Simulation summary

crystal & space group & system & theory & remark & result \\
\hline
the reaction Al(CH3)3Cl* → Al(CH3)2Cl* + CH3* on W(110) & - & - & harmonic transition-state theory on optB88-vdW//rev-vdW-DF2 & the same calculation in rev-vdW-DF2 missed its lab check on barriers & log10 of the reverse rate constant in s⁻¹ at 300 °C, per site at unit coverages 9.5 \\
N2H4 on fluorinated cubic bixbyite In2O3(111) with F_br at 3.4 nm⁻² & - & coverage 0.56 per nm², intact & HSE06-D3//r2SCAN+rVV10 & not checked against measurements & E_ads (negative for stable adsorption) -1.62 eV \\
amorphous In-Ga-O with In:Ga = 1:5 & - & Ga atom (bonded to 4 O; 3.35 Å from the defect) at an O vacancy (charge +2; the missing O was bonded to 3 Ga; nearest metals Ga at 1.9 Å, Ga at 2.2 Å, Ga at 2.8 Å, Ga at 3.0 Å and Ga at 3.3 Å) & LAK on r2SCAN geometries & such values missed their lab check; a learned potential made the glass; includes a lasting rearrangement of the glass & quadrupole interaction constant C_Q of the ⁷¹Ga nucleus -25.2 MHz \\
gaseous Hf(N(CH3)2)4 & - & 10 Pa in 100 Pa of N2 & unimolecular rate theory on ωB97M(2)//PBE0-D3(BJ) & the same calculation in ωB97M-V missed its lab check on main-group rates & log10 k_uni (k_uni in s⁻¹, summed over all one-step decomposition channels) at 400 °C -0.6 \\
an extra Tl atom in amorphous Al2O3 & - & charge +1, mean over cells & PBEsol on r2SCAN geometries & not checked against measurements; a learned potential made the glass; a lower path may be missing; the glass settles at the lowest site, which raises the barrier & diffusion barrier for 10 Å of travel starting at the global-minimum site 4.49 eV \\
wurtzite AlN & P63mc & Ca on Al's site next to O on N's site, charge 0, atom: O with 3 Al at 1.86 to 1.88 Å and 1 Ca at 2.21 Å, part of the defect & DFT-r2SCAN & - & ground-state partial charge on oxygen from Bader analysis -1.69 e \\
cubic C & Fd-3m, cubic & Be-Ge pair (Be_C–Ge_C), in its lowest form at each charge & DFT-r2SCAN & the pair may not be bound & E(−/2−) - E_VBM 3.79 eV; ∂(ε(-1/-2) − E_VBM)/∂P 7 meV/GPa; d(EC − ET)/dp, -1/-2 level -2 meV/GPa \\
gas-phase reaction of Mo(C6H6)(CO)2 with HCl giving the oxidative-addition product MoH(C6H6)Cl(CO)2 & - & - & transition-state theory with Eckart tunneling on ωB97M-V//ωB97X-D3(BJ) & this method missed its lab check on rates; in ωB97M-V at 300 °C it's limited by collisions, so only an upper bound; part of the path wasn't followed, so the barrier may be higher; overstated, as the saddle lies below the reactants; may be far slower at low pressure & log10(k∞/cm³ molecule⁻¹ s⁻¹) at 100 °C -9.4; log10(k∞/cm³ molecule⁻¹ s⁻¹) at 200 °C -9.4; log10(k∞/cm³ molecule⁻¹ s⁻¹) at 300 °C -9.3; log10(k∞/cm³ molecule⁻¹ s⁻¹) at 400 °C -9.4 \\
sapphire (Al2O3) & - & Zr-Zr pair (Zr_Al–Zr_Al), charge +1, spin 1/2, about D3 symmetry, nucleus: Al with 6 O at 1.84 to 1.97 Å, 3.27 Å from the atom with the most spin, mean of 6 alike & DD-PBE0 on HSE06 geometries & the isotropic part lacks core polarization & isotropic component of the aluminum-27 hyperfine interaction 0.69 MHz; b(²⁷Al) = (A∥ − A_iso)/2 0.30 MHz \\
OH-terminated α-cristobalite SiO2(101) with 4.9 single Si-OH groups per nm² & - & band of the rock of CH3 bonded to C (mixed with the skeletal bend at C bonded to three C and O; skeletal bend at Hf bonded to two Cl and three O; the 5th highest in wavenumber of 5 such; one mode per cell) at the reacting site after the step O-HfCl3* + tBuOH → O-HfCl2(OtBu)* + HCl (earlier: HfCl4 binds at O-H and loses Cl as HCl), 1.6 nm² cell & DFT-PBEsol & not checked against measurements; the product may have lower forms & IR intensity per cell from the dynamic dipole normal to the surface 2.0 km/mol \\
aqueous oxidation of the Si-Si bond of Si(OH)3-SiH2CH3 (a cluster model of carbon-doped silicon) by H2O2 & - & 3 further explicit waters, etchant at 1 mol/L, multistep oxidation & ωB97M-V/SMD//B3LYP-D4 & this method missed its lab check & ΔE‡_elec(gas) contribution to ΔG‡ (25 °C) -6.3 kJ mol⁻¹; continuum solvation component of the Gibbs free energy barrier at 25 °C 51.4 kJ mol⁻¹; contribution of the zero-point energy change to the free energy of activation at 25 °C 5.0 kJ mol⁻¹; thermal enthalpy part of the Gibbs energy barrier at 25 °C -2.4 kJ mol⁻¹; activation entropy term −TΔS‡ at 25 °C 57.1 kJ mol⁻¹ \\
rutile TiO2 & P42/mnm, tetragonal & Os incorporated on the Ti sublattice, charge +3, spin 1/2, about D2h symmetry, nucleus: Os with 6 O at 1.84 to 1.88 Å, part of the defect and with the most spin & DD-PBE0 on HSE06 geometries & transition-metal guests' couplings missed their lab check; the orbital term is left out, and may be large; the isotropic part lacks core polarization & Os-189 anisotropic HFCC b (A∥ = a + 2b) -78.7 MHz \\
In-Ga-Zn oxide (amorphous, 2:1:1 metal atomic ratio) & - & In atom (bonded to 7 O; 3.72 Å from the defect) at an O vacancy holding one H (charge -1; as H on metal; the missing O was bonded to 1 In and 2 Ga; nearest metals Ga at 1.9 Å, Ga at 2.0 Å, In at 2.3 Å, In at 3.0 Å and Zn at 3.5 Å) & DFT-r2SCAN & such values missed their lab check, which had only other elements; a learned potential made the glass; it may ionize in a larger cell; metals trap two of the electrons, and in HSE06 such forms are almost never as stable as charge +1 & QCC C_Q for In-115 -265 MHz; electric field gradient asymmetry parameter 0.65 \\
freestanding ZrO2 membrane with (001) faces and 6 cation layers, derived from the polar oIII polymorph (Pca2_1) & - & polar axis c, 1×2 cell, with 2 × (OH⁻ added on the positive face and H⁺ added on the negative face), doped with 1 Ba for Zr and 1 O vacancy per 53 Å² cell, dopants in the outermost cation layer at the polarization's positive face & one-shot HSE06 on r2SCAN+rVV10 orbitals and geometries & not checked against measurements; includes a lasting rearrangement of the host; sensitive to the arrangement of H; the k-mesh can miss a band edge & ionization energy at the positive polar face 7.51 eV; ionisation potential at the negatively polarised face 6.30 eV; electron affinity (EA) on the face with positive polarisation charge 2.51 eV; EA of the negatively polarized surface 1.30 eV; calculated bandgap energy (counting any surface states) 4.99 eV \\
Al(CH3)ClI* → Al(CH3)I* + Cl* on D0₂₃-ZrAl3(110), Al-terminated & - & - & harmonic transition-state theory on r2SCAN+rVV10//rev-vdW-DF2 & the same calculation in rev-vdW-DF2 missed its lab check on barriers & log10(kf/s⁻¹) at 200 °C 11.3; log10(kf/s⁻¹) at 300 °C 11.6; log10(kf/s⁻¹) at 400 °C 11.8; log10 of the reverse rate constant in s⁻¹ at 300 °C, per site at unit coverages 11.3; log10 of the reaction probability per gas-surface collision at 300 °C 0.0 \\
transition state of the gas-phase abstraction ScCp2Cl + SiH3 → ScCp2 + SiH3Cl & - & doublet path & ωB97X-D3(BJ) & - & Nα − Nβ on the first reactant fragment 0.61 \\